Calculated properties

[PBEsol] La3NiSn (P6_3/mmc), (10-10) surface, 12.8-Å-thick slab: electronic density of states near the Fermi level (within about 0.2 eV) = 1.081 states/eV per atom
[r2SCAN] Mg5La2Sc (I4/mmm), (100) surface, 5.0-Å-thick slab (remark: doubtful: the cells may differ in a second way, such as a distortion that only some of them made, so their differences needn't come from the stated change): electronic density of states near the Fermi level (within about 0.2 eV) = 0.736 states/eV per atom
[r2SCAN] LaYBC2 (I4mm), (100) surface, 9.4-Å-thick slab: electronic density of states near the Fermi level (within about 0.2 eV) = 0.469 states/eV per atom
[r2SCAN] Pt3Zn2 (R-3m), (10-11) surface, 4.8-Å-thick slab: electronic density of states near the Fermi level (within about 0.2 eV) = 0.618 states/eV per atom